Task: estimate the r²SCAN result for Y2PdSi in Amm2 (remark: metallic, and in good metals electrons carry most of the heat).
Answer: κel at room temperature from the Wiedemann–Franz relation 15 W/(m·K), Pugh's ductility index (B/G) 2.20, longitudinal sound velocity vL 4.91 km s⁻¹, transverse elastic wave velocity vt 2.61 km s⁻¹, vm 2.92 km s⁻¹, characteristic Debye temperature Θ 308 K and amorphous limit of the lattice thermal conductivity 0.71 W/(m·K)

Q: What does r²SCAN give for HfPt2 in Cmcm (remark: metallic, and in good metals electrons carry most of the heat)?
A: The κel at room temperature from the Wiedemann–Franz relation is 23 W/(m·K), the Pugh's ductility index (B/G) is 3.78, the longitudinal sound velocity vL is 3.83 km s⁻¹, the transverse elastic wave velocity vt is 1.69 km s⁻¹, the vm is 1.91 km s⁻¹, the characteristic Debye temperature Θ is 221 K and the amorphous limit of the lattice thermal conductivity is 0.60 W/(m·K).

Q: What does r²SCAN give for Sc2InC in R-3m (remark: metallic, and in good metals electrons carry most of the heat)?
A: The κel at room temperature from the Wiedemann–Franz relation is 36 W/(m·K), the Pugh's ductility index (B/G) is 1.68, the longitudinal sound velocity vL is 5.74 km s⁻¹, the transverse elastic wave velocity vt is 3.31 km s⁻¹, the vm is 3.68 km s⁻¹, the characteristic Debye temperature Θ is 414 K and the amorphous limit of the lattice thermal conductivity is 0.98 W/(m·K).

Q: What does r²SCAN give for MgZr2Ti in P4/mmm (remark: metallic, and in good metals electrons carry most of the heat)?
A: The κel at room temperature from the Wiedemann–Franz relation is 15 W/(m·K), the Pugh's ductility index (B/G) is 1.90, the longitudinal sound velocity vL is 5.14 km s⁻¹, the transverse elastic wave velocity vt is 2.86 km s⁻¹, the vm is 3.19 km s⁻¹, the characteristic Debye temperature Θ is 340 K and the amorphous limit of the lattice thermal conductivity is 0.78 W/(m·K).

Q: What does r²SCAN give for Ti2GeSi in P2_1/m (remark: metallic, and in good metals electrons carry most of the heat)?
A: The κel at room temperature from the Wiedemann–Franz relation is 27 W/(m·K), the Pugh's ductility index (B/G) is 1.59, the longitudinal sound velocity vL is 7.09 km s⁻¹, the transverse elastic wave velocity vt is 4.15 km s⁻¹, the vm is 4.60 km s⁻¹, the characteristic Debye temperature Θ is 552 K and the amorphous limit of the lattice thermal conductivity is 1.4 W/(m·K).

Q: What does r²SCAN give for La3Au4Si4 in Immm (remark: metallic, and in good metals electrons carry most of the heat)?
A: The κel at room temperature from the Wiedemann–Franz relation is 14 W/(m·K), the Pugh's ductility index (B/G) is 1.88, the longitudinal sound velocity vL is 4.41 km s⁻¹, the transverse elastic wave velocity vt is 2.46 km s⁻¹, the vm is 2.74 km s⁻¹, the characteristic Debye temperature Θ is 293 K and the amorphous limit of the lattice thermal conductivity is 0.67 W/(m·K).

Task: estimate the r²SCAN result for shandite-type Ni3In2S2 (remark: metallic, and in good metals electrons carry most of the heat).
Answer: κel at room temperature from the Wiedemann–Franz relation 29 W/(m·K), Pugh's ductility index (B/G) 2.13, longitudinal sound velocity vL 4.51 km s⁻¹, transverse elastic wave velocity vt 2.42 km s⁻¹, vm 2.70 km s⁻¹, characteristic Debye temperature Θ 319 K and amorphous limit of the lattice thermal conductivity 0.82 W/(m·K)

Q: What does r²SCAN give for Mg2Cu3Zn in R-3m (remark: metallic, and in good metals electrons carry most of the heat)?
A: The κel at room temperature from the Wiedemann–Franz relation is 150 W/(m·K), the Pugh's ductility index (B/G) is 2.21, the longitudinal sound velocity vL is 5.19 km s⁻¹, the transverse elastic wave velocity vt is 2.76 km s⁻¹, the vm is 3.08 km s⁻¹, the characteristic Debye temperature Θ is 377 K and the amorphous limit of the lattice thermal conductivity is 1.0 W/(m·K).

Q: What does r²SCAN give for Ti3NbC2 in R-3m (remark: metallic, and in good metals electrons carry most of the heat)?
A: The carrier thermal conductivity LσT at room temperature calculated with PBEsol is 22 W/(m·K), the Pugh's ductility index (B/G) is 3.85, the longitudinal sound velocity vL is 6.32 km s⁻¹, the transverse elastic wave velocity vt is 2.78 km s⁻¹, the vm is 3.13 km s⁻¹, the characteristic Debye temperature Θ is 392 K and the amorphous limit of the lattice thermal conductivity is 1.2 W/(m·K).

Q: What does r²SCAN give for Pt2TiGa in P6_3/mmc (remark: metallic, and in good metals electrons carry most of the heat)?
A: The κel at room temperature from the Wiedemann–Franz relation is 24 W/(m·K), the Pugh's ductility index (B/G) is 3.36, the longitudinal sound velocity vL is 4.60 km s⁻¹, the transverse elastic wave velocity vt is 2.13 km s⁻¹, the vm is 2.40 km s⁻¹, the characteristic Debye temperature Θ is 283 K and the amorphous limit of the lattice thermal conductivity is 0.78 W/(m·K).

Task: estimate the r²SCAN result for Ti2TaGe6 in C222 (remark: metallic, and in good metals electrons carry most of the heat).
Answer: κel at room temperature from the Wiedemann–Franz relation 39 W/(m·K), Pugh's ductility index (B/G) 1.26, longitudinal sound velocity vL 5.87 km s⁻¹, transverse elastic wave velocity vt 3.65 km s⁻¹, vm 4.02 km s⁻¹, characteristic Debye temperature Θ 477 K and amorphous limit of the lattice thermal conductivity 1.2 W/(m·K)

Q: What does r²SCAN give for Sc2MgAl in Fm-3m (remark: metallic, and in good metals electrons carry most of the heat)?
A: The κel at room temperature from the Wiedemann–Franz relation is 34 W/(m·K), the Pugh's ductility index (B/G) is 1.45, the longitudinal sound velocity vL is 6.81 km s⁻¹, the transverse elastic wave velocity vt is 4.08 km s⁻¹, the vm is 4.52 km s⁻¹, the characteristic Debye temperature Θ is 489 K and the amorphous limit of the lattice thermal conductivity is 1.1 W/(m·K).

Q: What does r²SCAN give for BaAgZn in P-6m2 (remark: metallic, and in good metals electrons carry most of the heat)?
A: The κel at room temperature from the Wiedemann–Franz relation is 30 W/(m·K), the Pugh's ductility index (B/G) is 3.71, the longitudinal sound velocity vL is 2.80 km s⁻¹, the transverse elastic wave velocity vt is 1.24 km s⁻¹, the vm is 1.40 km s⁻¹, the characteristic Debye temperature Θ is 136 K and the amorphous limit of the lattice thermal conductivity is 0.31 W/(m·K).

Q: What does r²SCAN give for Ti2MoNi in Fm-3m (remark: metallic, and in good metals electrons carry most of the heat)?
A: The κel at room temperature from the Wiedemann–Franz relation is 60 W/(m·K), the Pugh's ductility index (B/G) is 2.15, the longitudinal sound velocity vL is 6.34 km s⁻¹, the transverse elastic wave velocity vt is 3.39 km s⁻¹, the vm is 3.79 km s⁻¹, the characteristic Debye temperature Θ is 464 K and the amorphous limit of the lattice thermal conductivity is 1.2 W/(m·K).

Q: What does r²SCAN give for Mn6AlGe in P4/mmm (remark: metallic, and in good metals electrons carry most of the heat)?
A: The carrier thermal conductivity LσT at room temperature calculated with PBEsol is 9.4 W/(m·K), the Pugh's ductility index (B/G) is 1.32, the longitudinal sound velocity vL is 5.42 km s⁻¹, the transverse elastic wave velocity vt is 3.33 km s⁻¹, the vm is 3.67 km s⁻¹, the characteristic Debye temperature Θ is 458 K and the amorphous limit of the lattice thermal conductivity is 1.2 W/(m·K).

Task: estimate the r²SCAN result for RhPtZnIn in Pmmm (remark: metallic, and in good metals electrons carry most of the heat).
Answer: κel at room temperature from the Wiedemann–Franz relation 100 W/(m·K), Pugh's ductility index (B/G) 2.63, longitudinal sound velocity vL 4.59 km s⁻¹, transverse elastic wave velocity vt 2.30 km s⁻¹, vm 2.58 km s⁻¹, characteristic Debye temperature Θ 309 K and amorphous limit of the lattice thermal conductivity 0.83 W/(m·K)

Q: What does r²SCAN give for Y2Ir3Zn in R-3m (remark: metallic, and in good metals electrons carry most of the heat)?
A: The κel at room temperature from the Wiedemann–Franz relation is 13 W/(m·K), the Pugh's ductility index (B/G) is 2.75, the longitudinal sound velocity vL is 4.48 km s⁻¹, the transverse elastic wave velocity vt is 2.22 km s⁻¹, the vm is 2.49 km s⁻¹, the characteristic Debye temperature Θ is 284 K and the amorphous limit of the lattice thermal conductivity is 0.73 W/(m·K).

Q: What does r²SCAN give for LaRh2GaGe in I4mm (remark: metallic, and in good metals electrons carry most of the heat)?
A: The κel at room temperature from the Wiedemann–Franz relation is 28 W/(m·K), the Pugh's ductility index (B/G) is 1.89, the longitudinal sound velocity vL is 4.86 km s⁻¹, the transverse elastic wave velocity vt is 2.71 km s⁻¹, the vm is 3.01 km s⁻¹, the characteristic Debye temperature Θ is 337 K and the amorphous limit of the lattice thermal conductivity is 0.81 W/(m·K).

Q: What does r²SCAN give for IrAl3 in P6_3/mmc (remark: metallic, and in good metals electrons carry most of the heat)?
A: The κel at room temperature from the Wiedemann–Franz relation is 28 W/(m·K), the Pugh's ductility index (B/G) is 2.62, the longitudinal sound velocity vL is 5.80 km s⁻¹, the transverse elastic wave velocity vt is 2.92 km s⁻¹, the vm is 3.27 km s⁻¹, the characteristic Debye temperature Θ is 393 K and the amorphous limit of the lattice thermal conductivity is 1.1 W/(m·K).

Task: estimate the r²SCAN+rVV10 result for NaBa2O in Cmme (remark: metallic, and in good metals electrons carry most of the heat).
Answer: electronic part of the thermal conductivity (WF law, r2SCAN, 300 K) 28 W/(m·K), Pugh's ductility index (B/G) 2.03, longitudinal sound velocity vL 2.47 km s⁻¹, transverse elastic wave velocity vt 1.35 km s⁻¹, vm 1.50 km s⁻¹, characteristic Debye temperature Θ 126 K and amorphous limit of the lattice thermal conductivity 0.23 W/(m·K)

Q: What does r²SCAN give for NbZn2Ga in P4/mmm (remark: metallic, and in good metals electrons carry most of the heat)?
A: The κel at room temperature from the Wiedemann–Franz relation is 100 W/(m·K), the Pugh's ductility index (B/G) is 1.57, the longitudinal sound velocity vL is 5.64 km s⁻¹, the transverse elastic wave velocity vt is 3.31 km s⁻¹, the vm is 3.67 km s⁻¹, the characteristic Debye temperature Θ is 444 K and the amorphous limit of the lattice thermal conductivity is 1.1 W/(m·K).

Q: What does r²SCAN give for LaMgZn2In in I-4m2 (remark: metallic, and in good metals electrons carry most of the heat)?
A: The κel at room temperature from the Wiedemann–Franz relation is 34 W/(m·K), the Pugh's ductility index (B/G) is 1.50, the longitudinal sound velocity vL is 4.44 km s⁻¹, the transverse elastic wave velocity vt is 2.64 km s⁻¹, the vm is 2.92 km s⁻¹, the characteristic Debye temperature Θ is 308 K and the amorphous limit of the lattice thermal conductivity is 0.68 W/(m·K).

Task: estimate the r²SCAN result for V4InC2As in P-6m2 (remark: metallic, and in good metals electrons carry most of the heat).
Answer: κel at room temperature from the Wiedemann–Franz relation 16 W/(m·K), Pugh's ductility index (B/G) 1.41, longitudinal sound velocity vL 6.71 km s⁻¹, transverse elastic wave velocity vt 4.05 km s⁻¹, vm 4.48 km s⁻¹, characteristic Debye temperature Θ 574 K and amorphous limit of the lattice thermal conductivity 1.5 W/(m·K)

Q: What does r²SCAN give for WNi2 in Immm (remark: metallic, and in good metals electrons carry most of the heat)?
A: The κel at room temperature from the Wiedemann–Franz relation is 48 W/(m·K), the Pugh's ductility index (B/G) is 2.46, the longitudinal sound velocity vL is 5.57 km s⁻¹, the transverse elastic wave velocity vt is 2.86 km s⁻¹, the vm is 3.20 km s⁻¹, the characteristic Debye temperature Θ is 415 K and the amorphous limit of the lattice thermal conductivity is 1.2 W/(m·K).

Q: What does r²SCAN give for Sc3IrAl3Ge2 in P-62m (remark: metallic, and in good metals electrons carry most of the heat)?
A: The κel at room temperature from the Wiedemann–Franz relation is 17 W/(m·K), the Pugh's ductility index (B/G) is 1.36, the longitudinal sound velocity vL is 6.24 km s⁻¹, the transverse elastic wave velocity vt is 3.80 km s⁻¹, the vm is 4.20 km s⁻¹, the characteristic Debye temperature Θ is 482 K and the amorphous limit of the lattice thermal conductivity is 1.1 W/(m·K).

Task: estimate the r²SCAN result for RuAl3 in Cmcm (remark: metallic, and in good metals electrons carry most of the heat).
Answer: κel at room temperature from the Wiedemann–Franz relation 25 W/(m·K), Pugh's ductility index (B/G) 1.68, longitudinal sound velocity vL 7.01 km s⁻¹, transverse elastic wave velocity vt 4.04 km s⁻¹, vm 4.48 km s⁻¹, characteristic Debye temperature Θ 541 K and amorphous limit of the lattice thermal conductivity 1.4 W/(m·K)

Q: What does r²SCAN give for SrNiSi2 in R-3m (remark: metallic, and in good metals electrons carry most of the heat)?
A: The κel at room temperature from the Wiedemann–Franz relation is 47 W/(m·K), the Pugh's ductility index (B/G) is 1.67, the longitudinal sound velocity vL is 5.98 km s⁻¹, the transverse elastic wave velocity vt is 3.45 km s⁻¹, the vm is 3.83 km s⁻¹, the characteristic Debye temperature Θ is 428 K and the amorphous limit of the lattice thermal conductivity is 1.0 W/(m·K).

Task: estimate the r²SCAN result for Y4ZnS3 in I4/mmm (remark: metallic, and in good metals electrons carry most of the heat).
Answer: κel at room temperature from the Wiedemann–Franz relation 20 W/(m·K), Pugh's ductility index (B/G) 1.59, longitudinal sound velocity vL 5.63 km s⁻¹, transverse elastic wave velocity vt 3.29 km s⁻¹, vm 3.65 km s⁻¹, characteristic Debye temperature Θ 387 K and amorphous limit of the lattice thermal conductivity 0.86 W/(m·K)

Task: estimate the r²SCAN result for Sc2CoRu in P4/mmm (remark: metallic, and in good metals electrons carry most of the heat).
Answer: κel at room temperature from the Wiedemann–Franz relation 160 W/(m·K), Pugh's ductility index (B/G) 1.95, longitudinal sound velocity vL 5.55 km s⁻¹, transverse elastic wave velocity vt 3.06 km s⁻¹, vm 3.41 km s⁻¹, characteristic Debye temperature Θ 403 K and amorphous limit of the lattice thermal conductivity 1.0 W/(m·K)

Task: estimate the r²SCAN result for Fe5B2P in I4/mcm (remark: metallic, and in good metals electrons carry most of the heat).
Answer: carrier thermal conductivity LσT at room temperature calculated with PBEsol 12 W/(m·K), Pugh's ductility index (B/G) 1.66, longitudinal sound velocity vL 7.20 km s⁻¹, transverse elastic wave velocity vt 4.16 km s⁻¹, vm 4.62 km s⁻¹, characteristic Debye temperature Θ 645 K and amorphous limit of the lattice thermal conductivity 1.9 W/(m·K)

Task: estimate the r²SCAN result for Mg6Ga2N in Fm-3m (remark: metallic, and in good metals electrons carry most of the heat).
Answer: κel at room temperature from the Wiedemann–Franz relation 42 W/(m·K), Pugh's ductility index (B/G) 2.02, longitudinal sound velocity vL 5.62 km s⁻¹, transverse elastic wave velocity vt 3.07 km s⁻¹, vm 3.42 km s⁻¹, characteristic Debye temperature Θ 393 K and amorphous limit of the lattice thermal conductivity 0.97 W/(m·K)

Task: estimate the r²SCAN result for B19 MgCd (remark: metallic, and in good metals electrons carry most of the heat).
Answer: κel at room temperature from the Wiedemann–Franz relation 110 W/(m·K), Pugh's ductility index (B/G) 1.85, longitudinal sound velocity vL 4.02 km s⁻¹, transverse elastic wave velocity vt 2.25 km s⁻¹, vm 2.51 km s⁻¹, characteristic Debye temperature Θ 271 K and amorphous limit of the lattice thermal conductivity 0.63 W/(m·K)